Sr7GeN6 [Pbcn], C on N's site, site 8d at 0.04 0.4 0.36 by r²SCAN with HSE06 band edges => unpaired-spin count for q = +1 2, unpaired-spin count for q = 0 1, unpaired-spin count for q = -1 0.00
tetragonal ordered Mg0.5Hg0.5SnP2 [I-4, tetragonal], Sb_Sn, crystallographic site 2d, (x, y, z) = (0, 0.5, 0.75) by r²SCAN+rVV10 with HSE06 band edges => unpaired-spin count for q = +1 0.00, unpaired-spin count for q = 0 1
monoclinic Ca4Nb2O9 (calcium niobium oxide) [P21/c, monoclinic], La_Ca, 4e Wyckoff site, (x, y, z) = (0.29, 0.5, 0.77) by r²SCAN with HSE06 band edges (remark: further charges may be stable) => unpaired-spin count for q = +1 0.00, unpaired-spin count for q = 0 1
triclinic Pb6B10O21 [P-1, triclinic], O_i by r²SCAN with HSE06 band edges (remark: further charges may be stable) => unpaired-spin count for q = +2 0.00, unpaired-spin count for q = 0 0.00, unpaired-spin count for q = -1 1, unpaired-spin count for q = -2 0.00
monoclinic CuGaTeS [Cc, monoclinic], V_Ga by r²SCAN with HSE06 band edges => unpaired-spin count for q = -1 2, unpaired-spin count for q = -2 1, unpaired-spin count for q = -3 0.00
rhombohedral CaCN2 [R-3m, rhombohedral], N_i by r²SCAN with HSE06 band edges => unpaired-spin count for q = +1 0.00, unpaired-spin count for q = 0 1, unpaired-spin count for q = -1 0.00, unpaired-spin count for q = -2 1, unpaired-spin count for q = -3 0.00
monoclinic Cu2GeS3, Ge_Cu, on the 4a site, fractional coordinates 0.0, 0.25, 0.5 by r²SCAN with HSE06 band edges (remark: further charges may be stable) => unpaired-spin count for q = +2 1, unpaired-spin count for q = +1 0.00
triclinic Sr2Sc2(B2O5)(BO3)2 [P-1, triclinic], V_B, Wyckoff position 2i (0.15, 0.84, 0.9) by r²SCAN with HSE06 band edges => unpaired-spin count for q = +2 1, unpaired-spin count for q = +1 2, unpaired-spin count for q = 0 1, unpaired-spin count for q = -1 0.00, unpaired-spin count for q = -3 0.00
YPtSb [F-43m], O on Sb's site by r²SCAN with HSE06 band edges => unpaired-spin count for q = 0 1, unpaired-spin count for q = -1 0.00
tetragonal Ga2SiSe [I-42d, tetragonal], Si_i by r²SCAN with HSE06 band edges => unpaired-spin count for q = +2 0.00, unpaired-spin count for q = +1 1, unpaired-spin count for q = 0 0.00, unpaired-spin count for q = -1 1, unpaired-spin count for q = -2 0.00
Ta2PdS6 [C2/m], P on S's site, site 4i at 0.01 0 0.24 by r²SCAN+rVV10 with HSE06 band edges => unpaired-spin count for q = 0 1, unpaired-spin count for q = -1 0.00
hexagonal NaBaPdH3 (sodium barium palladium hydride) [P63/mmc, hexagonal], V_H by r²SCAN with HSE06 band edges => unpaired-spin count for q = +1 0.00, unpaired-spin count for q = 0 1, unpaired-spin count for q = -1 0.00
hexagonal Cu3Ta7O19 (copper tantalum oxide) [P63/m, hexagonal], V_O, 4e Wyckoff site, (x, y, z) = (0, 0, 0.16) by r²SCAN with HSE06 band edges (remark: further charges may be stable) => unpaired-spin count for q = +2 0.00, unpaired-spin count for q = +1 1, unpaired-spin count for q = 0 0.00
hexagonal GaTe [P63/mmc, hexagonal], F_Te by r²SCAN+rVV10 with HSE06 band edges => unpaired-spin count for q = +1 0.00, unpaired-spin count for q = 0 1, unpaired-spin count for q = -1 0.00
Be2PN3 [Cmc21], C on N's site, site 4a at 0 0.35 0.86 by r²SCAN with HSE06 band edges => unpaired-spin count for q = 0 1, unpaired-spin count for q = -1 0.00
tetragonal Cu6NbVTe8 (copper niobium vanadium telluride) [P-42m, tetragonal], Si_V by r²SCAN+rVV10 with HSE06 band edges (remark: further charges may be stable) => unpaired-spin count for q = 0 1, unpaired-spin count for q = -1 0.00
orthorhombic ZnWO3F2 [Cmcm, orthorhombic], H_i by r²SCAN with HSE06 band edges => unpaired-spin count for q = +1 0.00, unpaired-spin count for q = 0 1, unpaired-spin count for q = -1 0.00
tetragonal AgCd2GaSe4 (silver cadmium gallium selenide) [I-42m, tetragonal], Co_Ga by r²SCAN+rVV10 with HSE06 band edges => unpaired-spin count for q = 0 4, unpaired-spin count for q = -1 3
o'-P2O5 [Pnma], O vacancy, site 8d at 0.13 0.0 0.29 by r²SCAN+rVV10 with HSE06 band edges => unpaired-spin count for q = +2 0.00, unpaired-spin count for q = 0 0.00, unpaired-spin count for q = -1 1, unpaired-spin count for q = -2 0.00
tetragonal AgAl3As2Te2 [P-4m2, tetragonal], Te_Al, crystallographic site 2f, (x, y, z) = (0.5, 0.5, 0.28) by r²SCAN+rVV10 with HSE06 band edges => unpaired-spin count for q = +1 0.00, unpaired-spin count for q = 0 1, unpaired-spin count for q = -1 0.00, unpaired-spin count for q = -2 1
tetragonal BaMgO2 (barium magnesium oxide) [P4/nmm, tetragonal], O_i by r²SCAN with HSE06 band edges (remark: further charges may be stable) => unpaired-spin count for q = 0 0.00, unpaired-spin count for q = -1 1, unpaired-spin count for q = -2 0.00
orthorhombic La2SiO4Se [Pbcm, orthorhombic], Se_O, 8e Wyckoff site, (x, y, z) = (0.45, 0.23, 0.62) by r²SCAN with HSE06 band edges (remark: further charges may be stable) => unpaired-spin count for q = +2 0.00, unpaired-spin count for q = +1 1, unpaired-spin count for q = 0 0.00, unpaired-spin count for q = -1 1, unpaired-spin count for q = -2 0.00
orthorhombic RbHfF5 (rubidium hafnium fluoride) [Cmce, orthorhombic], Sc_Hf by r²SCAN with HSE06 band edges => unpaired-spin count for q = +1 0.00, unpaired-spin count for q = 0 1, unpaired-spin count for q = -1 0.00
SrHg2O2Cl2 [P21/c], Li on Sr's site by r²SCAN with HSE06 band edges (remark: further charges may be stable) => unpaired-spin count for q = 0 1, unpaired-spin count for q = -1 0.00
monoclinic Sr4O(SeO3)Se2 [Pm, monoclinic], N_O, crystallographic site 2c, frac. coords. [0.18, 0.14, 0.36] by r²SCAN with HSE06 band edges (remark: further charges may be stable) => unpaired-spin count for q = 0 1, unpaired-spin count for q = -1 0.00
monoclinic AlTaO4 (aluminum tantalum oxide) [C2/m, monoclinic], N_O, Wyckoff position 4i (0.36, 0, 0.3) by r²SCAN with HSE06 band edges (remark: further charges may be stable) => unpaired-spin count for q = 0 1, unpaired-spin count for q = -1 0.00
minrecordite CaZn(CO3)2, O_i by r²SCAN with HSE06 band edges => unpaired-spin count for q = +1 1, unpaired-spin count for q = 0 0.00, unpaired-spin count for q = -1 1, unpaired-spin count for q = -2 0.00
TiO2-II [Pbcn], Cr on Ti's site by r²SCAN with HSE06 band edges => unpaired-spin count for q = +2 0.00, unpaired-spin count for q = +1 1, unpaired-spin count for q = 0 2, unpaired-spin count for q = -1 3
orthorhombic ordered Hg0.5Cd0.5Te [Pmn21, orthorhombic], Mn_Cd by r²SCAN+rVV10 with HSE06 band edges => unpaired-spin count for q = 0 5
ilmenite-type ZnGeO3 [R-3, rhombohedral], N_O by r²SCAN with HSE06 band edges => unpaired-spin count for q = +1 2, unpaired-spin count for q = 0 1, unpaired-spin count for q = -1 0.00
monoclinic Tc3Se4I [P21/c, monoclinic], Te_I by r²SCAN+rVV10 with HSE06 band edges => unpaired-spin count for q = +1 0.00, unpaired-spin count for q = 0 1, unpaired-spin count for q = -1 0.00
orthorhombic LiNb3O8 (lithium niobium oxide) [Cmcm, orthorhombic], N_O, crystallographic site 4c, frac. coords. [0, 0.79, 0.25] by r²SCAN with HSE06 band edges => unpaired-spin count for q = +1 2, unpaired-spin count for q = 0 1, unpaired-spin count for q = -1 0.00